Computed values

## LaTiSbO6 in P312
PBEsol, fully quasi-harmonic results
mean linear thermal expansion at 300 K in the full quasi-harmonic approximation by PBEsol: 6.4 10⁻⁶/K

## CoGe2 in Cmce
r2SCAN results
volume: 14.1 Å³ per atom

## potassium thallium selenide (K2Tl8Se5) in I422, #97
r²SCAN+rVV10 results
volume: 31.1 Å³ per atom

## trifluorosilane in Cmc21, #36
r²SCAN+rVV10 results
density: 2.13 g/cm³
energy above competing phases: 4 meV/atom
cohesive energy: 4.51 eV/atom